Computed values

| Compound | Symmetry | Theory | Formation energy [eV/atom] |
|---|---|---|---|
| Mg2CoMnO5 | Ima2 | PBE+U | -2.20 |
| WTaS2Se2 | P3m1 | rev-vdW-DF2 | -0.86 |